At the DD-r²SCANH level, Sn substituting for Mg in ilmenite-type MgGeO3 (R-3) (1 in 8) shows a theoretical HOMO-LUMO energy gap ΔEHL of 4.065 eV.

At the hybrid DFT (HSE06) level, Lu substituting for Ba in Ba2LaNbO6 (C2/m) (1 in 6) shows a theoretical HOMO-LUMO energy gap ΔEHL of 0.000 eV.

At the DFT (PBEsol) level, an arsenic-on-mercury substitution in wurtzite-stannite Cu2HgSiS4 (1 in 4) shows a theoretical HOMO-LUMO energy gap ΔEHL of 0.227 eV.

According to BLYP+D3, ordered In0.75Ga0.25N (I-42m) has a theoretical HOMO-LUMO energy gap ΔEHL of 0.114 eV.

At the DFT (LDA) level, AgZnInSe3 (Cm) shows a theoretical HOMO-LUMO energy gap ΔEHL of 0.000 eV.

According to DD-r²SCANH, a phosphorus-on-oxygen substitution in ferroelectric lithium metaniobate (R3c) (1 in 24) has a theoretical HOMO-LUMO energy gap ΔEHL of 2.532 eV, a cell spin magnetic moment of 1 μ_B and a maximum spin magnetic moment on a single atom of 0.461 μ_B.

According to LC-ωPBE, a neutral copper interstitial in RbGaF3 (P1) (30-atom cell) has a theoretical HOMO-LUMO energy gap ΔEHL of 6.700 eV, a cell spin magnetic moment of 1 μ_B and a maximum spin magnetic moment on a single atom of 0.142 μ_B.

At the hybrid DFT (HSE06) level, a neutral C-on-N antisite in PtNiC6N6 (Fm-3m) (28-atom cell) shows a theoretical HOMO-LUMO energy gap ΔEHL of 1.817 eV, a cell spin magnetic moment of 3 μ_B and a maximum spin magnetic moment on a single atom of 1.696 μ_B.

According to r²SCAN+D4, ordered InP0.4Sb0.6 (Cm) has a theoretical HOMO-LUMO energy gap ΔEHL of 0.000 eV.

At the PBEsol+D3(BJ) level, Se substituting for Te (4-fold site) in AuAgTe4 (P2/c) (12.5% Se) shows a theoretical HOMO-LUMO energy gap ΔEHL of 0.000 eV.

At the DFT (LDA) level, CuCrGeS4 (C2/m) shows a theoretical HOMO-LUMO energy gap ΔEHL of 0.119 eV.

According to DFT (r2SCAN), ordered Cd0.5Hg0.5Se0.75Te0.25 (R3m) has a theoretical HOMO-LUMO energy gap ΔEHL of 0.000 eV.

At the ωB97X level, a germanium-on-iodine substitution in potassium difluorodioxoiodate (KIO2F2) (Pca21) (1 in 4) shows a theoretical HOMO-LUMO energy gap ΔEHL of 6.681 eV, a cell spin magnetic moment of 1 μ_B and a maximum spin magnetic moment on a single atom of 0.335 μ_B.

According to DFT (PBEsol), a neutral yttrium-site vacancy in YZn3P3 (P63/mmc) (42-atom cell) has a theoretical HOMO-LUMO energy gap ΔEHL of 0.000 eV.

According to DFT (PBEsol), a bismuth-on-selenium substitution in a sheet of ZrSeTe (1 in 12) has a theoretical HOMO-LUMO energy gap ΔEHL of 0.000 eV.

At the PBEsol+U level, Re substituting for In in delafossite CuInO2 (R-3m) (1 in 7) (remark: doubtful: the moment doesn't fit the electron count, so bands are partly filled on this k-mesh) shows a theoretical HOMO-LUMO energy gap ΔEHL of 0.000 eV.

According to SCAN, a tellurium-on-chlorine substitution (site 2 of 2) in Cs2ZrI3Cl3 (Fmm2) (8.33% Te) has a theoretical HOMO-LUMO energy gap ΔEHL of 0.916 eV.

At the HISS level, NbSi7N8O4 (P1) (middle pair) shows a theoretical HOMO-LUMO energy gap ΔEHL of 2.964 eV, a cell spin magnetic moment of 2 μ_B and a maximum spin magnetic moment on a single atom of 0.503 μ_B.

At the DFT (PBEsol) level, a neutral selenium-site vacancy (next to 3 Cr and 1 Zn) in Zn2Cr3GaSe8 (R-3m) (28-atom cell) (remark: not the ground state; doubtful: the moment doesn't fit the electron count, so bands are partly filled on this k-mesh) shows a theoretical HOMO-LUMO energy gap ΔEHL of 0.000 eV.

At the DFT (LDA) level, a neutral arsenic-site vacancy in Ga6N2P3As (P3m1) (48-atom cell) shows a theoretical HOMO-LUMO energy gap ΔEHL of 0.000 eV.

According to DFT (r2SCAN), a neutral francium-site vacancy in Fr2NaTlF6 (Fm-3m) (40-atom cell) (remark: doubtful: the cell's symmetry or starting geometry may have kept it from a lower structure) has a theoretical HOMO-LUMO energy gap ΔEHL of 0.000 eV.

According to SCAN+rVV10, mercury(II) selenide (HgSe) (P42/mnm) has a theoretical HOMO-LUMO energy gap ΔEHL of 0.000 eV.

At the r²SCAN+D3(BJ)-ATM level, Ga substituting for Si (site 3 of 8) in 24R-SiC (R3m) (12.5% Ga) shows a theoretical HOMO-LUMO energy gap ΔEHL of 0.000 eV.

At the hybrid DFT (HSE06) level, Sn substituting for As (site 4 of 4) in In2GaPAs2 (Pm) (1 in 8) shows a theoretical HOMO-LUMO energy gap ΔEHL of 0.000 eV.